r2SCAN predicts that Mg3(BO3)2 (space group Pnnm) has an electronic contribution to the dielectric constant of 2.75, a lowest zone-center optical phonon frequency of 155 cm-1 and a highest phonon frequency at Γ with the non-analytical term correction of 1421 cm-1.
r2SCAN predicts that Lu4Nb3VO16 (space group C2) has a density ρ of 7.55 g/cm3, a formation energy ΔE<sub>cp</sub> relative to the most competing phases of 13 meV atom⁻¹ and an atomisation energy per atom of 6.98 eV/atom.
r²SCAN, of the electrons alone, at long wavelengths gives LiCuZrS<sub>3</sub> (space group Cmcm) a birefringence of 0.747 and a real part of the refractive index of 2.962.
the Bethe-Salpeter equation (on r²SCAN's bands) gives LiAcTi<sub>2</sub>O<sub>6</sub> (space group Pmm2) a Bethe-Salpeter binding energy E<sub>b</sub> of the first singlet exciton of 0.394 eV, an E(first non-dark singlet) − E(S<sub>1</sub>) of 394 meV and an exciton singlet–triplet splitting of 3.7 meV.
a calculation of effective masses (r²SCAN on HSE06's structure, without spin-orbit coupling) predicts that Cu<sub>2</sub>CdO<sub>2</sub> (space group I4<sub>1</sub>/amd) has an average hole effective mass of 3.77 m0, a DOS effective mass of electrons m<sub>de</sub> of 0.96 m0, an electron effective mass in the lightest direction of 0.50 m0, a m*<sub>e</sub> along the heaviest axis of 1.30 m0, an energy separation to the next conduction band at the CBM of 1.05 eV and a hole DOS mass of 5.03 m0.
r2SCAN gives Si<sub>3</sub>P<sub>2</sub> (space group C2/m) a calculated E<sub>g</sub> of 1.5 eV.
a calculation of effective masses (r²SCAN on HSE06's structure, without spin-orbit coupling) predicts that Sr3SnSeS3 (space group Pmn21) has an average hole effective mass of 0.17 m0, a DOS effective mass of electrons m<sub>de</sub> of 0.71 m0, an electron effective mass in the lightest direction of 0.11 m0, a m*<sub>e</sub> along the heaviest axis of 19.49 m0, an energy separation to the next conduction band at the CBM of 0.38 eV and a hole DOS mass of 0.54 m0.
r²SCAN, of the electrons alone, at long wavelengths predicts that TlCu<sub>3</sub>S<sub>2</sub> (space group C2/m) has a real part of the refractive index of 3.388 and a birefringence of 0.215.
r²SCAN+rVV10 predicts that Cs<sub>2</sub>Te<sub>2</sub> (space group Pbam) has a density ρ of 4.94 g/cm3, a formation energy ΔE<sub>cp</sub> relative to the most competing phases of -43 meV atom⁻¹ and an atomisation energy per atom of 2.74 eV/atom.
HSE06 predicts that ZnGa2P4 (space group P21) has a calculated E<sub>g</sub> of 2.1 eV.
r2SCAN gives K<sub>2</sub>CdSnS<sub>4</sub> (space group I-4) a magnetic moment per atom of 0.0 μ_B/atom.
HSE06 with spin-orbit coupling predicts that Rb<sub>2</sub>Po<sub>2</sub>O<sub>5</sub> (space group Pba2) has a CBM Rashba splitting coefficient calculated with HSE06 of 2.50 eV Å, a single-axis share of the spin texture at the conduction band minimum in HSE06 of 86 %, an overall single-axis fraction of the CBM spin texture (HSE06) of 63 %, a valley splitting at the valence band maximum (HSE06) of 0.000 meV and a difference between the minimum direct gap and the fundamental gap (HSE06+SOC) of 0.01 eV.